PBEsol predicts that the Σ5 (210)[001] symmetric tilt CSL boundary in L1₂ Al3Sc with Al substituted by Zn (one solute atom per 1.12 nm²) (remark: not checked against measurements) has a segregation energy from a substitutional site in bulk Al3Sc (negative if bound) (most stable site) of -0.28 eV.